DFT results

compound & symmetry & system & theory & remark & energy per atom referenced to the C2-ordered phase with 75% unlike pairs [meV atom⁻¹] \\
\hline
GeSiO4 & P1 & P1 order with 25% unlike pairs & GGA-PBE & doubtful: the cells may differ in a second way, such as a distortion that only some of them made, so their differences needn't come from the stated change & -18.35 \\